| Crystal | Symmetry | Case | Functional | Remark | Surface energy γ [J m⁻²] | lab value |
|---|---|---|---|---|---|---|
| (110)-oriented SeZn surface | - | t_film = 8.0 Å | PBE | - | 0.37 | surface energy = 0.6 J/m² ((110) face, fracture energy, fracture experiments) |
| W2MoSi6 | C2/m | (100) surface, 11.7 Å film | PET-OMat-S (machine-learned potential) | - | 2.21 | - |
| RuNi | R-3m | (10-10) surface, 5.2 Å film | SevenNet-0 (machine-learned potential) | - | 2.43 | - |
| (110)-oriented ordered Mg0.5Zn0.5O surface | P4/mmm | t_film = 10.6 Å | PBE+D3 | doubtful: it includes the strain energy of another functional's geometry | 1.17 | - |
| (110)-oriented CuNiZn2 surface | Pmmm | t_film = 4.2 Å | r2SCAN | doubtful: it includes the strain energy of another functional's geometry | 1.36 | - |
| (100)-oriented Co2RuSi3V3 surface | Imm2 | t_film = 7.7 Å | PBEsol | - | 2.11 | - |
| (100)-oriented Pb4Se5Sn surface | I4/mmm | t_film = 6.4 Å | PBE | doubtful: it includes the strain energy of another functional's geometry | 0.52 | - |
| Pd2BiSb | P-6m2 | (11-20) surface, 6.3 Å film | PW91 | doubtful: it includes the strain energy of another functional's geometry | 0.71 | - |
| (10-10)-oriented Al2S3 surface | R-3c | t_film = 3.5 Å | PET-OMat-S (machine-learned potential) | - | 0.09 | - |
| (010)-oriented MoTi surface | Cmmm | t_film = 11.5 Å | PBE | doubtful: it includes the strain energy of another functional's geometry | 2.17 | - |
| InBP2 | R3m | (11-20) surface, 7.3 Å film | optB86b-vdW | doubtful: it includes the strain energy of another functional's geometry | 0.33 | - |
| altaite (PbTe) | - | (110) surface, t_film = 11.4 Å | PBEsol | - | 0.43 | - |
| (11-20)-oriented ordered NaCl0.5Br0.5 surface | R-3m | t_film = 4.0 Å | PBE+D4 | doubtful: it includes the strain energy of another functional's geometry | 0.38 | - |
| (11-20)-oriented WC-type NTa surface | - | t_film = 7.4 Å | PET-OMat-S (machine-learned potential) | - | 2.61 | - |
| (11-20)-oriented AlN surface | - | t_film = 11.0 Å | MEAM (force field) | - | 1.79 | - |
| (0001)-oriented 2H-Ag surface | - | t_film = 7.1 Å | SCC-DFTB (tight binding) | - | 1.11 | Ag (Fm-3m): mean surface energy = 1.13 J/m² (solid-vapor interface) |
| (10-10)-oriented NW surface | P63mc | t_film = 10.1 Å | PBE | - | 1.04 | - |
| (010)-oriented ordered Hf0.5Ti0.5O2 surface | Pc | t_film = 10.0 Å | CHGNet 0.3.0 (machine-learned potential) | - | 1.09 | - |
| (100)-oriented ordered Ta0.5Nb0.5As0.5P0.5 surface | Imm2 | t_film = 10.2 Å | PBE | - | 2.33 | - |
| Sc3In2N5 | C2/m | (100) surface, 18.4 Å film | PBEsol | - | 2.45 | - |
| (11-20)-oriented hexagonal O3W surface | P6/mmm | t_film = 4.9 Å | MACE-MPA-0 (machine-learned potential) | - | 1.50 | - |
| (010)-oriented ordered Sc0.8In0.2N surface | Immm | t_film = 4.5 Å | PBEsol | - | 1.17 | - |
| (11-20)-oriented ordered In0.4Ga0.2Al0.4P surface | R3m | t_film = 6.0 Å | PBEsol | - | 0.85 | - |
| (0001)-oriented trigonal Te surface | P3121 | t_film = 4.0 Å | LAK | doubtful: it includes the strain energy of another functional's geometry | 0.47 | - |
| (100)-oriented ordered Sn0.5Si0.5O2 surface | P-421m | t_film = 8.9 Å | PBEsol | - | 1.05 | - |
| (110)-oriented L1₀-ordered AgAu surface | - | t_film = 8.2 Å | MACE-MPA-0 (machine-learned potential) | - | 0.83 | - |
| (001)-oriented Si6Ta2W surface | C222 | t_film = 6.5 Å | PBE | doubtful: it includes the strain energy of another functional's geometry | 2.30 | - |
| (11-20)-oriented CoGe2IrMn2 surface | P-6m2 | t_film = 6.2 Å | PBEsol | - | 1.75 | - |
| (101)-oriented CdLa2Pd2 surface | P4/mbm | t_film = 7.0 Å | PBEsol | - | 1.17 | - |
| (100)-oriented GaIn2N3 surface | Cmc21 | t_film = 15.6 Å | PBEsol | doubtful: it includes the strain energy of another functional's geometry | 1.55 | - |
| (100)-oriented marcasite-type RuSb2 surface | - | t_film = 9.0 Å | PBE | - | 1.59 | - |
| (100)-oriented ordered W0.5Mo0.5GeSi surface | C2/m | t_film = 8.1 Å | PBE | - | 1.80 | - |